First-principles data

Na2GeOsO6 (#1) by r²SCAN shifted to the HSE06 gap => calculated energy difference ΔE (absorption onset minus band gap) 0.05 eV, direct absorption onset at α = 10 μm⁻¹ 2.45 eV, α_dir(589 nm) 7.8 per μm, ideal PCE at 0.5 μm absorber thickness (direct transitions only) 25.1 %
CdHCl (#14) by r²SCAN shifted to the HSE06 gap => static index of refraction (electronic only) 2.01, ε_∞ 4.05, refractive index n (λ = 589 nm) 2.13, optical birefringence (λ → ∞) 0.230, birefringence value (Δn) at λ = 589 nm 0.351, direct absorption onset at α = 1 μm⁻¹ 2.68 eV
CaSb3O4Br3 (#107) by r²SCAN+rVV10 => 5s orbital population per Sb atom (occupied states) 1.7, centre of gravity of the occupied Sb 5s states with respect to the top of the valence band -7.24 eV, 5p orbital population per Sb atom (occupied states) 1.5, centre of gravity of the occupied Sb 5p states with respect to the top of the valence band -4.56 eV, 2p orbital population per O atom (occupied states) 5.0, centre of gravity of the occupied O 2p states with respect to the top of the valence band -3.87 eV
InSn2Bi (#123) by r²SCAN+rVV10 => imaginary part of the interband dielectric function at 0.5 eV 112, imaginary part of the interband dielectric function at 0.75 eV 57, imaginary part of the interband dielectric function at 1 eV 42, imaginary part of the interband dielectric function at 1.25 eV 33, imaginary part of the interband dielectric function at 1.5 eV 27, imaginary part of the interband dielectric function at 2 eV 19